[TASK] trigonal In2Ge3SiS2 (P3m1): theoretical E_g = 1.5 eV
[HSE06] monoclinic MnSb2S4: theoretical E_g = 1.8 eV [experiment: MnSb2S4 (phase not stated): band gap 1.0 eV (600 to 750 K, thermal gap, electrical conductivity)]
[r2SCAN] monoclinic KGeTaO5 (C2/c): theoretical E_g = 3.9 eV
[DD-RSH-CAM with spin-orbit coupling] orthorhombic AlZn2PSe2 (Cmc21): theoretical E_g = 3.4 eV
[HSE06] triclinic Ge7As7P24 (P-1): theoretical E_g = 0.7 eV
[GW (G0W0 from r²SCAN)] trigonal ordered MgTe0.5Se0.5 (P3m1), start: r²SCAN: theoretical E_g = 3.5 eV
[HSE06] triclinic GaTlSi7Te12 (P1): theoretical E_g = 2.4 eV
[r2SCAN] tetragonal BiAg6Li9Na3Sb5 (P-4m2) (remark: without spin-orbit coupling): theoretical E_g = 0.3 eV
[HSE06] ZnPt2S3 (I-4m2): theoretical E_g = 2.2 eV
[HSE06+D3] rhombohedral mercury indium sulfide HgIn2S4 (R-3m): theoretical E_g = 0.8 eV [experiment: HgIn2S4 (spinel, Fd-3m): band gap 2.0 eV]
[HSE06] monoclinic ScCdCuTl2Te4 (Cm): theoretical E_g = 1.1 eV
[HSE06] monoclinic cesium barium tungsten oxide Cs2BaW2O8 (C2/c): theoretical E_g = 6.6 eV
[r2SCAN] Li2SrMgF6 (R3): theoretical E_g = 8.3 eV
[HSE06] cubic lutetium zinc sulfide Lu2ZnS4 (Fd-3m): theoretical E_g = 1.6 eV [experiment: Lu2ZnS4 (olivine type, Pnma): band gap 3.7 eV]
[r2SCAN] monoclinic Mn3LiGe2Te6 (C2/m): theoretical E_g = 0.0 eV
[r2SCAN] CsAu2In3 (R-3m): theoretical E_g = 0.0 eV